Formula & Space group & Case & Functional & Remark & Theoretical energy band gap [eV] & experiment \\
\hline
delta-TaNO & - & - & PBE0-1/3 & - & 3.94 & TaNO (P21/c): band gap = 2.5 eV (approximate value) \\
Ag2AsS3 & Imm2 & -3% biaxial strain in the (100) plane & HSE06 & doubtful: it relaxed to a cell whose proportions differ from the given one's by over 8% & 0.00 & - \\